DFT results

With DFT (r2SCAN), we obtain for an In atom (with a share of the trapped electrons; neighbours O at 2.15, 2.17, 2.27 and 2.35 Å; nearest metal Zn at 2.69 Å; 3.96 Å from the defect) at interstitial H (charge -1; as a hydroxyl; nearest metals Ga at 2.3 Å, Ga at 2.4 Å, Ga at 2.7 Å, Zn at 2.7 Å and Zn at 2.7 Å) in non-crystalline InGaZnO4 (remark: not checked against measurements; a learned potential made the glass; the structure isn't a minimum in HSE06; it may ionize in a larger cell; metals trap two of the electrons, and in HSE06 such forms are almost never as stable as charge +1; includes a lasting rearrangement of the glass; without the cell's charged background, about 0.2 eV higher per unit of positive charge; with the core hole its sign may differ) an initial-state ΔBE(In 1s) vs. the In mean in the defect-free film of 0.31 eV and an initial-state In 1s core-level shift (CLS) from the same atom's binding energy in the pristine structure of -0.04 eV.